Formula	Symmetry	Case	Functional	Result
Ag6AuIn4Ni	Cm	under biaxial strain of -1% in the (010) plane	r2SCAN meta-GGA	average DOS within approximately ±0.4 eV of the Fermi level 0.334 states/eV per atom; E_strain 1.547 meV/atom; ⟨σ_∥⟩ (tension positive) -1.415 GPa
MgCo6Ge6	P6/mmm	-	DFT (PBE)	average DOS within approximately ±0.4 eV of the Fermi level 0.597 states/eV per atom